| crystal | symmetry | case | method | remark | result |
|---|---|---|---|---|---|
| Li2PbIrO6 | R3 | - | r2SCAN | - | total magnetic moment per atom 0.00 μB/atom |
| PdIr₂F₉ | P321 | - | r2SCAN | - | one-dimensional rms displacement of Pd atoms at 298 K 0.102 Å; one-dimensional rms displacement of Ir atoms at 298 K 0.082 Å; one-dimensional rms displacement of F atoms at 298 K 0.127 Å |
| SrIrPdGa₂ | P4/nmm | - | r2SCAN | - | absolute value of the nuclear quadrupole coupling constant of iridium 198 MHz; highest Ir NQR frequency 99.2 MHz |
| HfZr2Se6 | P-3m1 | - | r2SCAN+SOC | The undoped crystal's own electrons and holes change the coefficient by 10 μV/K or more up to 10¹⁸ per cm³ at 600 K and up to 10¹⁹ at 900 K, and the second set's often at heavier doping and lower temperature too. Those values hang on the gap, and on giving electrons and holes the same relaxation time. r2SCAN usually makes a gap too narrow. HSE06 gives these bands a gap of 0.82 eV | undoped c-axis Seebeck coefficient at 300 K 824 μV K⁻¹; undoped c-axis Seebeck coefficient at 600 K 523 μV K⁻¹; undoped c-axis Seebeck coefficient at 900 K 404 μV K⁻¹ |
| Zr₂CoPt₃Si₄ | P-4m2 | - | r2SCAN+SOC | - | orbital magnetic moment of cobalt with spins along c 0.023 Bohr magnetons; orbital moment per Zr atom (M ∥ a) 0.004 Bohr magnetons; orbital moment per Co atom (M ∥ a) 0.026 Bohr magnetons |
| Tl2PaSnSe4 | P2/m | - | r2SCAN+rVV10 | - | cohesive energy Ec 4.14 eV/atom; theoretical density 7.46 g/cm³ |
| gadolinium on a Ga₂AsP(001) substrate | - | - | r2SCAN with HSE06 band edges | this method failed a lab check: a barrier's change between two contacts on one III–V crystal; this method failed a lab check: a barrier's change between two nitrides or other such compounds on Si or Ge; 4f levels left out | φBn 0.71 eV |
| SrSnP | P4/nmm | electrons | HSE06+SOC | - | absolute Seebeck coefficient S(T = 900 K) at doping level N = 1e+18 cm⁻³ -7 μV K⁻¹; absolute Seebeck coefficient S(T = 900 K) at doping level N = 1e+19 cm⁻³ -7 μV K⁻¹; absolute Seebeck coefficient S(T = 900 K) at doping level N = 1e+21 cm⁻³ -4 μV K⁻¹ |
| Na3TiIr3S8 | R-3m | - | r2SCAN | - | EFG Vzz (Ir) -11.7 ×10²¹ V/m²; quadrupole asymmetry parameter for iridium 0.13; absolute value of the nuclear quadrupole coupling constant of iridium 231 MHz; highest Ir NQR frequency 116 MHz |
| LiLa₄CoO₈ | Cmmm | - | r2SCAN+SOC | - | orbital moment per Co atom (M ∥ a) 0.081 Bohr magnetons |
| Th2AuSi3 | P-6m2 | - | r2SCAN | - | EFG Vzz (Th) -5.08 ×10²¹ V/m²; quadrupole asymmetry parameter for thorium 0.00; absolute value of the nuclear quadrupole coupling constant of thorium 382 MHz; highest Th NQR frequency 115 MHz; EFG Vzz (Au) 29.4 ×10²¹ V/m²; quadrupole asymmetry parameter for gold 0.00 |
| LiGdCl4 | I41/a | - | r2SCAN+SOC | - | orbital magnetic moment of gadolinium with spins along c 0.016 Bohr magnetons; orbital moment per Gd atom (M ∥ a) 0.016 Bohr magnetons |
| CuNbO₃ | C2/m | Cu-on-Nb antisite defect, lattice site 4h, frac. coords 0 0.2 0.5, in the growth limit where the defect forms most readily | r2SCAN with HSE06 band edges | - | charge-state -3 formation energy (EF at the VB maximum) 4.49 eV; charge-state -4 formation energy (EF at the VB maximum) 6.89 eV |
| Ca₆Zn₂N | P2₁/c | - | r2SCAN | - | EFG Vzz (Zn) -0.84 ×10²¹ V/m²; quadrupole asymmetry parameter for zinc 0.91; absolute value of the nuclear quadrupole coupling constant of zinc 2.47 MHz; highest Zn NQR frequency 0.662 MHz; EFG Vzz (N) -0.30 ×10²¹ V/m²; quadrupole asymmetry parameter for nitrogen 0.41 |
| Ti₅Ni₄Ir | P4/mmm | - | r2SCAN | - | EFG Vzz (Ir) -6.28 ×10²¹ V/m²; quadrupole asymmetry parameter for iridium 0.00; absolute value of the nuclear quadrupole coupling constant of iridium 124 MHz; highest Ir NQR frequency 62.0 MHz |
| CaAg₂F₆ | P-1 | - | r2SCAN+rVV10 | - | distance to the convex hull 52 meV per atom |
| CsBe2MoF8 | R-3 | - | r2SCAN+SOC | - | orbital magnetic moment of molybdenum with spins along c -0.070 Bohr magnetons; orbital moment per Mo atom (M ∥ a) -0.074 Bohr magnetons |
| amorphous Al₀.₉Ba₀.₁O₁.₀₅N₀.₂₆ on gallium nitride | - | - | r2SCAN with hybrid band edges | a learned potential made the glass; this method missed its lab check | valence band step from Al₀.₉Ba₀.₁O₁.₀₅N₀.₂₆ to GaN 0.025 eV |
| SrMgAu2Zn2 | P-3m1 | - | r2SCAN | - | EFG Vzz (Au) 19.7 ×10²¹ V/m²; quadrupole asymmetry parameter for gold 0.00; absolute value of the nuclear quadrupole coupling constant of gold 261 MHz; highest Au NQR frequency 130 MHz |
| Ga2Se2S | Imm2 | - | r2SCAN+rVV10 | - | RMS atomic displacement (Ga, a axis, 298 K) 0.106 Å; √⟨u_b²⟩ of Ga at 298 K 0.100 Å; rms thermal displacement of Ga atoms parallel to c at 298 K 0.112 Å; RMS atomic displacement (Se, a axis, 298 K) 0.098 Å; √⟨u_b²⟩ of Se at 298 K 0.099 Å; rms thermal displacement of Se atoms parallel to c at 298 K 0.108 Å |
| Bi2Te2Se on MgPSe3 | - | - | r2SCAN+rVV10 with HSE06 band edges | this method failed a lab check: barrier for holes | valence band step from Bi₂Te₂Se to MgPSe₃ -1.020 eV |
| Zr3Ir2CuZn2Al | Amm2 | - | r2SCAN | - | EFG Vzz (Ir) 38.0 ×10²¹ V/m²; quadrupole asymmetry parameter for iridium 0.13; absolute value of the nuclear quadrupole coupling constant of iridium 749 MHz; highest Ir NQR frequency 376 MHz |
| CeRh3 | Pm-3m | neutral Ce vacancy, Ce-rich | r2SCAN | ends as Rh on Ce's site, 4.9 Å from a vacancy of Rh | variation of the total magnetic moment 0.0 Bohr magnetons |
| Sb₂TeSe₂(0001)/zinc telluride (110) interface | - | - | r2SCAN+rVV10 with HSE06 band edges | this method missed its lab check | valence band step from ZnTe to Sb₂TeSe₂ 0.49 eV |